{"formula": "Pd9AuSb2", "sg": "P4/mmm", "xc": "DFT-r2SCAN", "states at Fermi level with spin-orbit coupling [per eV per atom]": 0.44}
{"formula": "AuZn", "sg": "I4_1/amd", "xc": "DFT-r2SCAN", "states at Fermi level with spin-orbit coupling [per eV per atom]": 0.18}
{"formula": "IrCuZnGa", "sg": "I-4m2", "xc": "DFT-r2SCAN", "states at Fermi level with spin-orbit coupling [per eV per atom]": 0.30}
{"formula": "SrNbIr", "sg": "P4/nmm", "xc": "DFT-r2SCAN", "states at Fermi level with spin-orbit coupling [per eV per atom]": 0.72}
{"formula": "FePd5Au2", "sg": "I4/mmm", "xc": "DFT-r2SCAN", "states at Fermi level with spin-orbit coupling [per eV per atom]": 0.70}
{"formula": "AuGaSb", "sg": "P-1", "xc": "DFT-r2SCAN", "states at Fermi level with spin-orbit coupling [per eV per atom]": 0.31}
{"formula": "CaSbS3", "sg": "Pnma", "xc": "DFT-r2SCAN", "states at Fermi level with spin-orbit coupling [per eV per atom]": 0.21}
{"formula": "Y4GaSn", "sg": "C2/c", "xc": "DFT-r2SCAN", "states at Fermi level with spin-orbit coupling [per eV per atom]": 0.57}
{"formula": "Hf4AlAsN2", "sg": "P-6m2", "xc": "DFT-r2SCAN", "states at Fermi level with spin-orbit coupling [per eV per atom]": 0.30}
{"formula": "Pt4GaAl", "sg": "Cmcm", "xc": "DFT-r2SCAN", "states at Fermi level with spin-orbit coupling [per eV per atom]": 0.38}
{"formula": "VCr4Ir5", "sg": "P4/mmm", "xc": "DFT-r2SCAN", "states at Fermi level with spin-orbit coupling [per eV per atom]": 1.14, "cohesive energy with spin-orbit coupling [eV/atom]": 5.35}
{"formula": "Pr2Pt2In", "sg": "P4/mbm", "xc": "DFT-r2SCAN", "states at Fermi level with spin-orbit coupling [per eV per atom]": 0.63}
{"formula": "Fe2TeS3", "sg": "Pm", "xc": "DFT-r2SCAN", "states at Fermi level with spin-orbit coupling [per eV per atom]": 0.40}
{"formula": "CoIr5", "sg": "C2/m", "xc": "DFT-r2SCAN", "states at Fermi level with spin-orbit coupling [per eV per atom]": 0.91, "cohesive energy with spin-orbit coupling [eV/atom]": 6.09}
{"formula": "Ba3In4Sn4", "sg": "Immm", "xc": "DFT-r2SCAN", "states at Fermi level with spin-orbit coupling [per eV per atom]": 0.35}
{"formula": "YPt7Ge2", "sg": "I4/mmm", "xc": "DFT-r2SCAN", "states at Fermi level with spin-orbit coupling [per eV per atom]": 0.28}